Calculated properties

Q: What does r²SCAN give for CuLaNiSn2 (#129)?
A: The energy of formation is -0.56 eV/atom.

Q: What does r²SCAN give for the full-Heusler MnNi2Sn (110) surface?
A: The work function is 4.49 eV.

Q: What does r²SCAN give for BaLaO6Ti2 (#123)?
A: The volume is 12.5 Å³/atom.

Q: What does r²SCAN give for Ge2Hf2Nb (#127)?
A: The shear modulus is 101 GPa and the Young's modulus is 250 GPa.